First-principles data

Task: estimate the r²SCAN with independent particles and HSE06's gap, at 420 nm result for Mg2GeO4 (Cmc21) (gap: HSE06, wavelength: 420, thickness: 500).
Answer: sub-direct-gap refractive index n(420 nm) 1.818 and Δn at 420 nm (for hν < direct Eg) 0.023